Relaxed structures from a DFT study of RhCl(PF3)2 adsorbed on Rh(111) precovered with 23.5 B per nm²

They can include metastable forms and reference structures, such as a clean host or a free molecule. Learned potentials proposed many of the starting structures, and made any amorphous part.

A slab (B37ClF6P2Rh101), relaxed in rev-vdW-DF2 with the first 50 atoms held:
147
Lattice="13.4753 0 0 -6.7377 11.67 0 0 0 25" pbc="T T F"
Rh 0 1.556 6
Rh 2.695 1.556 6
Rh 5.39 1.556 6
Rh 8.085 1.556 6
Rh 10.78 1.556 6
Rh -1.347 3.89 6
Rh 1.348 3.89 6
Rh 4.043 3.89 6
Rh 6.738 3.89 6
Rh 9.433 3.89 6
Rh -2.695 6.224 6
Rh 0 6.224 6
Rh 2.695 6.224 6
Rh 5.39 6.224 6
Rh 8.085 6.224 6
Rh -4.043 8.558 6
Rh -1.347 8.558 6
Rh 1.348 8.558 6
Rh 4.043 8.558 6
Rh 6.738 8.558 6
Rh -5.39 10.892 6
Rh -2.695 10.892 6
Rh 0 10.892 6
Rh 2.695 10.892 6
Rh 5.39 10.892 6
Rh 1.348 0.778 8.2
Rh 4.043 0.778 8.2
Rh 6.738 0.778 8.2
Rh 9.433 0.778 8.2
Rh 12.128 0.778 8.2
Rh 0 3.112 8.2
Rh 2.695 3.112 8.2
Rh 5.39 3.112 8.2
Rh 8.085 3.112 8.2
Rh 10.78 3.112 8.2
Rh -1.347 5.446 8.2
Rh 1.348 5.446 8.2
Rh 4.043 5.446 8.2
Rh 6.738 5.446 8.2
Rh 9.433 5.446 8.2
Rh -2.695 7.78 8.2
Rh 0 7.78 8.2
Rh 2.695 7.78 8.2
Rh 5.39 7.78 8.2
Rh 8.085 7.78 8.2
Rh -4.043 10.114 8.2
Rh -1.347 10.114 8.2
Rh 1.348 10.114 8.2
Rh 4.043 10.114 8.2
Rh 6.738 10.114 8.2
Rh 4.023 2.329 10.336
Rh 6.766 2.337 10.332
Rh 6.714 7.012 10.344
Rh 9.418 6.989 10.345
Rh -5.385 9.344 10.316
Rh 8.075 0.002 10.379
Rh 10.779 0.003 10.375
Rh 1.347 2.336 10.38
Rh 9.431 2.332 10.383
Rh 12.11 2.345 10.406
Rh -2.696 4.669 10.379
Rh -0.006 4.674 10.426
Rh 2.686 4.67 10.355
Rh 5.395 4.67 10.38
Rh 8.087 4.662 10.361
Rh -1.355 7.012 10.368
Rh 1.338 7.004 10.388
Rh 4.046 7.006 10.377
Rh 2.685 9.324 10.37
Rh 5.387 9.339 10.359
Rh -2.688 9.359 10.351
Rh 0.009 9.354 10.361
Rh -4.041 11.664 10.41
Rh -1.355 11.659 10.385
Rh 6.731 11.66 10.358
Rh 5.398 1.621 12.447
Rh -0.026 1.525 12.513
Rh 4.052 3.885 12.532
Rh 8.047 6.206 12.523
Rh -4.045 8.553 12.488
Rh 8.087 1.57 12.63
Rh 6.751 3.887 12.65
Rh 9.431 3.869 12.626
Rh 2.742 6.225 12.598
Rh 4.036 8.548 12.629
Rh -1.33 8.56 12.561
Rh 6.758 8.552 12.564
Rh -5.426 10.848 12.645
Rh 2.687 1.475 12.731
Rh 10.753 1.599 12.712
Rh 0.012 6.208 12.656
Rh -2.756 6.27 12.701
Rh 1.409 8.501 12.689
Rh 2.676 10.886 12.65
Rh 5.403 10.876 12.709
Rh -1.352 3.869 12.843
Rh 5.359 6.216 12.764
Rh 1.349 3.846 12.869
Rh -0.081 10.915 12.851
Rh -2.714 10.89 13.001
B 5.284 0.471 14.13
B -2.735 4.742 14.159
B 2.913 4.732 14.176
B 9.11 5.292 14.16
B 1.45 5.633 14.161
B -2.481 7.911 14.237
B -5.167 9.189 14.179
B 0.174 9.241 14.231
B 9.125 0.558 14.259
B 12.091 0.719 14.281
B -0.101 3.011 14.269
B 3.092 9.623 14.322
B 7.367 0.613 14.431
B 4.613 2.214 14.418
B 6.435 4.991 14.414
B -1.605 6.287 14.416
B 5.621 8.131 14.357
B -3.382 9.298 14.387
B 4.803 9.537 14.366
B 1.327 10.671 14.411
B 4.093 11.137 14.403
B 1.56 0.416 14.454
B 1.444 2.188 14.469
B 2.945 2.785 14.503
B -0.785 7.793 14.523
B -4.31 10.703 14.518
B 7.462 7.819 14.56
B 0.096 1.297 14.727
B 5.854 3.435 14.732
B 7.857 6.159 14.736
B 6.274 6.644 14.654
B 6.232 1.781 14.774
B 4.212 3.849 14.754
B 10.554 1.131 14.925
B 0.095 6.296 14.924
B 1.713 9.115 15.041
B 0.751 7.857 15.181
Rh -1.206 4.577 15.699
Cl 10.563 2.24 16.369
F -3.557 6.585 17.002
F 1.845 4.214 17.121
P 0.336 3.801 17.232
P -2.281 5.72 17.284
F 0.511 2.271 17.543
F -1.444 6.809 18.053
F -2.822 4.905 18.515
F 0.096 4.29 18.716

A slab (B37ClF6P2Rh101), relaxed in rev-vdW-DF2 with the first 50 atoms held:
147
Lattice="13.4753 0 0 -6.7377 11.67 0 0 0 25" pbc="T T F"
Rh 0 1.556 6
Rh 2.695 1.556 6
Rh 5.39 1.556 6
Rh 8.085 1.556 6
Rh 10.78 1.556 6
Rh -1.347 3.89 6
Rh 1.348 3.89 6
Rh 4.043 3.89 6
Rh 6.738 3.89 6
Rh 9.433 3.89 6
Rh -2.695 6.224 6
Rh 0 6.224 6
Rh 2.695 6.224 6
Rh 5.39 6.224 6
Rh 8.085 6.224 6
Rh -4.043 8.558 6
Rh -1.347 8.558 6
Rh 1.348 8.558 6
Rh 4.043 8.558 6
Rh 6.738 8.558 6
Rh -5.39 10.892 6
Rh -2.695 10.892 6
Rh 0 10.892 6
Rh 2.695 10.892 6
Rh 5.39 10.892 6
Rh 1.348 0.778 8.2
Rh 4.043 0.778 8.2
Rh 6.738 0.778 8.2
Rh 9.433 0.778 8.2
Rh 12.128 0.778 8.2
Rh 0 3.112 8.2
Rh 2.695 3.112 8.2
Rh 5.39 3.112 8.2
Rh 8.085 3.112 8.2
Rh 10.78 3.112 8.2
Rh -1.347 5.446 8.2
Rh 1.348 5.446 8.2
Rh 4.043 5.446 8.2
Rh 6.738 5.446 8.2
Rh 9.433 5.446 8.2
Rh -2.695 7.78 8.2
Rh 0 7.78 8.2
Rh 2.695 7.78 8.2
Rh 5.39 7.78 8.2
Rh 8.085 7.78 8.2
Rh -4.043 10.114 8.2
Rh -1.347 10.114 8.2
Rh 1.348 10.114 8.2
Rh 4.043 10.114 8.2
Rh 6.738 10.114 8.2
Rh 8.082 0.016 10.349
Rh 9.445 2.33 10.348
Rh -5.382 9.337 10.334
Rh 0.002 9.345 10.334
Rh 2.694 9.329 10.342
Rh 2.691 0.007 10.435
Rh 5.376 0.009 10.355
Rh 10.779 0.001 10.396
Rh 1.342 2.329 10.388
Rh 4.028 2.345 10.36
Rh 12.12 2.331 10.399
Rh 6.76 2.361 10.352
Rh -2.691 4.677 10.355
Rh 0.001 4.658 10.39
Rh 2.688 4.662 10.367
Rh 5.389 4.678 10.377
Rh 8.082 4.676 10.374
Rh -1.346 7.011 10.354
Rh 1.345 7 10.354
Rh 4.043 7.002 10.368
Rh 6.73 6.999 10.372
Rh 9.429 6.983 10.399
Rh -2.674 9.346 10.394
Rh 5.389 9.34 10.367
Rh 6.726 11.646 10.356
Rh -0.005 1.487 12.536
Rh 5.405 1.596 12.489
Rh 9.454 3.853 12.527
Rh 8.096 1.585 12.6
Rh 4.051 3.911 12.557
Rh 0.025 6.168 12.557
Rh 2.709 6.251 12.601
Rh -4.022 8.527 12.552
Rh 1.37 8.535 12.576
Rh 3.988 8.543 12.599
Rh 6.726 8.547 12.598
Rh -5.457 10.835 12.628
Rh -0.053 10.999 12.565
Rh 10.742 1.561 12.725
Rh 8.092 6.249 12.719
Rh -2.703 6.26 12.723
Rh 5.345 6.26 12.725
Rh -1.328 8.575 12.708
Rh 2.658 10.885 12.667
Rh -1.402 3.857 12.799
Rh 6.77 3.93 12.769
Rh 5.355 10.86 12.793
Rh 1.342 3.83 12.892
Rh -2.754 10.829 12.893
Rh 2.731 1.517 12.992
B 0.01 9.526 13.973
B 4.419 0.656 14.105
B -0.175 2.925 14.054
B 8.402 4.628 14.055
B 10.424 4.685 14.162
B 2.818 4.836 14.185
B -1.405 5.361 14.216
B 1.349 5.652 14.217
B -5.256 9.131 14.152
B 8.941 0.529 14.289
B 7.181 0.67 14.323
B 5.55 8.025 14.332
B 2.904 9.476 14.305
B 1.179 10.735 14.318
B 11.942 0.692 14.371
B 5.654 4.953 14.427
B -2.61 8.181 14.425
B 4.647 9.416 14.407
B 1.418 0.509 14.457
B 4.27 2.287 14.532
B 5.686 3.251 14.459
B -1.412 7.111 14.46
B 7.406 7.692 14.511
B 0.235 7.862 14.456
B -3.535 9.469 14.512
B -4.512 10.774 14.529
B 3.981 11.042 14.456
B 5.814 1.558 14.71
B 1.305 2.276 14.729
B 2.701 3.099 14.734
B -0.065 1.35 14.773
B 4.148 3.991 14.775
B -0.057 6.236 14.828
B 6.183 6.521 14.762
B 1.37 9.066 14.818
B 7.9 6.087 14.93
B 10.37 1.062 14.962
Rh 9.193 4.78 15.995
Cl 10.33 2.182 16.419
F 6.259 3.833 17.283
F -2.429 7.116 17.435
F -1.252 5.036 17.474
P -2.738 5.572 17.455
P 7.626 4.564 17.581
F 7.037 5.861 18.255
F 8.002 3.765 18.886
F -3.022 5.449 19.009

A slab (B37Rh100), relaxed in rev-vdW-DF2 with the first 50 atoms held:
137
Lattice="13.4753 0 0 -6.7377 11.67 0 0 0 25" pbc="T T F"
Rh 0 1.556 6
Rh 2.695 1.556 6
Rh 5.39 1.556 6
Rh 8.085 1.556 6
Rh 10.78 1.556 6
Rh -1.347 3.89 6
Rh 1.348 3.89 6
Rh 4.043 3.89 6
Rh 6.738 3.89 6
Rh 9.433 3.89 6
Rh -2.695 6.224 6
Rh 0 6.224 6
Rh 2.695 6.224 6
Rh 5.39 6.224 6
Rh 8.085 6.224 6
Rh -4.043 8.558 6
Rh -1.347 8.558 6
Rh 1.348 8.558 6
Rh 4.043 8.558 6
Rh 6.738 8.558 6
Rh -5.39 10.892 6
Rh -2.695 10.892 6
Rh 0 10.892 6
Rh 2.695 10.892 6
Rh 5.39 10.892 6
Rh 1.348 0.778 8.2
Rh 4.043 0.778 8.2
Rh 6.738 0.778 8.2
Rh 9.433 0.778 8.2
Rh 12.128 0.778 8.2
Rh 0 3.112 8.2
Rh 2.695 3.112 8.2
Rh 5.39 3.112 8.2
Rh 8.085 3.112 8.2
Rh 10.78 3.112 8.2
Rh -1.347 5.446 8.2
Rh 1.348 5.446 8.2
Rh 4.043 5.446 8.2
Rh 6.738 5.446 8.2
Rh 9.433 5.446 8.2
Rh -2.695 7.78 8.2
Rh 0 7.78 8.2
Rh 2.695 7.78 8.2
Rh 5.39 7.78 8.2
Rh 8.085 7.78 8.2
Rh -4.043 10.114 8.2
Rh -1.347 10.114 8.2
Rh 1.348 10.114 8.2
Rh 4.043 10.114 8.2
Rh 6.738 10.114 8.2
Rh 6.763 2.333 10.331
Rh -5.388 9.339 10.318
Rh 5.389 9.329 10.349
Rh -2.696 9.362 10.349
Rh 6.728 11.647 10.337
Rh 2.692 0.005 10.428
Rh 10.779 0.007 10.385
Rh -1.344 2.34 10.355
Rh 1.353 2.344 10.377
Rh 4.025 2.336 10.352
Rh 9.426 2.337 10.384
Rh -0.005 4.678 10.417
Rh 2.688 4.672 10.367
Rh 5.392 4.665 10.393
Rh 8.086 4.656 10.384
Rh 10.774 4.67 10.365
Rh -1.353 7.016 10.351
Rh 1.336 7.011 10.396
Rh 4.046 6.992 10.386
Rh 6.723 6.998 10.36
Rh 9.419 6.981 10.35
Rh 2.687 9.339 10.384
Rh 0.007 9.36 10.353
Rh -1.358 11.669 10.376
Rh 1.342 11.666 10.405
Rh 0.001 1.498 12.489
Rh 5.399 1.629 12.46
Rh -4.05 8.537 12.492
Rh -1.342 8.552 12.54
Rh 8.087 1.615 12.621
Rh 10.786 1.602 12.623
Rh 4.028 3.908 12.565
Rh 0.018 6.241 12.634
Rh 2.708 6.242 12.627
Rh 8.068 6.193 12.571
Rh 4.01 8.531 12.578
Rh 6.744 8.533 12.581
Rh -5.438 10.836 12.626
Rh -1.357 3.878 12.72
Rh 6.748 3.889 12.655
Rh 9.473 3.886 12.671
Rh -2.722 6.284 12.67
Rh 1.392 8.553 12.68
Rh 5.412 10.854 12.665
Rh 2.695 1.48 12.849
Rh 5.362 6.208 12.808
Rh -0.114 10.911 12.774
Rh 2.691 10.977 12.812
Rh 1.322 3.846 12.89
Rh -2.755 10.864 12.985
B -0.22 2.903 14.045
B 5.108 0.465 14.145
B -2.576 4.782 14.148
B 2.813 4.793 14.211
B 9.24 5.244 14.249
B 1.322 5.612 14.216
B -2.537 7.934 14.206
B -5.198 9.149 14.175
B 0.109 9.278 14.199
B 7.007 0.656 14.323
B 11.927 0.681 14.291
B 4.334 2.243 14.335
B 5.642 7.93 14.335
B 4.851 9.323 14.342
B 3.102 9.507 14.301
B 1.466 0.437 14.445
B 6.422 4.897 14.435
B -3.431 9.327 14.395
B 1.173 10.726 14.434
B 4.262 10.853 14.42
B 8.66 0.667 14.487
B 10.254 0.741 14.501
B -1.637 6.214 14.543
B 7.5 7.727 14.533
B -0.874 7.796 14.531
B -4.401 10.71 14.51
B 1.275 2.196 14.62
B 2.717 2.9 14.596
B -0.074 1.283 14.724
B 6.356 6.522 14.725
B 5.67 3.42 14.755
B 4.047 3.88 14.813
B 7.942 6.07 14.76
B 5.876 1.759 14.855
B 0.02 6.376 14.902
B 1.661 9.162 15.012
B 0.686 7.906 15.106
